1. CoSi2 (space group Fm-3m), vacancy-assisted Y migration, on Co's site, paired with a vacancy of Co: r²SCAN net Bader charge of the Y atom in the transition state 1.54 e, magnetic moment of Y at the transition state 0 μ_B, transition-state relaxation volume 24.8 Å3, d_min(Y-Si) at the TS 2.66 Å, d_min(Y-Co) at the TS 2.67 Å